Simulation summary

Within harmonic transition-state theory on r²SCAN+rVV10//rev-vdW-DF2, F-precovered Ir(111) (7.8 × 10¹⁴ F cm⁻²): H₂* → 2 H* (slab area 1.03 × 10⁻¹⁴ cm² per cell) (remark: the same calculation in rev-vdW-DF2 missed its lab check on clean surfaces' barriers; an adsorbed state may be short-lived) is found to have a log10(k_f/s⁻¹) at 200 °C of 13.0, a log10(k_f/s⁻¹) at 300 °C of 13.1 and a log10(k_f/s⁻¹) at 400 °C of 13.1.
Within harmonic transition-state theory on optB88-vdW//rev-vdW-DF2, dissociation of adsorbed CH into C* and H* on Cu(111) (remark: the same calculation in rev-vdW-DF2 missed its lab check on barriers) is found to have a log10(k_f/s⁻¹) at 200 °C of -6.3, a log10(k_f/s⁻¹) at 300 °C of -2.9, a log10(k_f/s⁻¹) at 400 °C of -0.5 and a log10 of the site-normalized backward rate constant in s⁻¹ at unit coverages, 300 °C of 7.9.
Within harmonic transition-state theory on rev-vdW-DF2, the reaction RuO(PhEt)* → RuO* + PhEt* on Ru(0001) (PhEt: ethylbenzene) (remark: this method missed its lab check on barriers; DFT didn't follow the whole path; an earlier saddle may be higher) is found to have a log10(k_f/s⁻¹) at 200 °C of 6.6, a log10(k_f/s⁻¹) at 300 °C of 7.7, a log10(k_f/s⁻¹) at 400 °C of 8.4 and a log10 of the site-normalized backward rate constant in s⁻¹ at unit coverages, 300 °C of 2.2.
CCHCHC(O)CHC(a) → CCHC(O)CHCC(a) + H(a) on the Mo(110) facet was studied in harmonic transition-state theory on RPBE//rev-vdW-DF2, where its log10(k_f/s⁻¹) at 200 °C equals 4.6, its log10(k_f/s⁻¹) at 300 °C equals 6.1, its log10(k_f/s⁻¹) at 400 °C equals 7.2 and its log10 of the site-normalized backward rate constant in s⁻¹ at unit coverages, 300 °C equals 4.6.
the CH₂CCCHCHCH + O → CH₂CCCHCHC + OH reaction with all species adsorbed on Rh(211) was studied in harmonic transition-state theory on r²SCAN+rVV10//rev-vdW-DF2 (remark: the same calculation in rev-vdW-DF2 missed its lab check on barriers; the slab's lower magnetic state isn't used), where its log10 of the forward rate constant in s⁻¹ at 200 °C, per site at unit coverages equals 1.3, its log10 of the forward rate constant in s⁻¹ at 300 °C, per site at unit coverages equals 3.3, its log10 of the forward rate constant in s⁻¹ at 400 °C, per site at unit coverages equals 4.7 and its log10 of the site-normalized backward rate constant in s⁻¹ at unit coverages, 300 °C equals -1.3.
Within harmonic transition-state theory on rev-vdW-DF2, the decomposition of adsorbed SiBrCl to adsorbed SiBr and adsorbed Cl on the silicon-terminated (101̄1) face of hexagonal MoSi₂ (remark: this method missed its lab check on barriers) is found to have a log10(k_f/s⁻¹) at 200 °C of 10.0, a log10(k_f/s⁻¹) at 300 °C of 10.4, a log10(k_f/s⁻¹) at 400 °C of 10.6 and a log10 of the site-normalized backward rate constant in s⁻¹ at unit coverages, 300 °C of 6.3.
the reaction CH3CH(CH3)OH* → CH3CH(CH2)OH* + H* on Co(0001) was studied in harmonic transition-state theory on RPBE//rev-vdW-DF2, where its log10(k_f/s⁻¹) at 200 °C equals 1.0, its log10(k_f/s⁻¹) at 300 °C equals 3.0, its log10(k_f/s⁻¹) at 400 °C equals 4.3, its log10 of the site-normalized backward rate constant in s⁻¹ at unit coverages, 300 °C equals 7.6 and its log10 of the reaction probability per gas-surface collision at 300 °C equals -14.7.
surface decomposition of SiF₃I* to SiF₃* + I* on the Si termination of NiSi₂(111) was studied in harmonic transition-state theory on optB88-vdW//rev-vdW-DF2 (remark: the same calculation in rev-vdW-DF2 missed its lab check on barriers), where its log10(k_f/s⁻¹) at 200 °C equals 8.7, its log10(k_f/s⁻¹) at 300 °C equals 9.3, its log10(k_f/s⁻¹) at 400 °C equals 9.7, its log10 of the site-normalized backward rate constant in s⁻¹ at unit coverages, 300 °C equals 0.1 and its log10 of the reaction probability per gas-surface collision at 300 °C equals -3.5.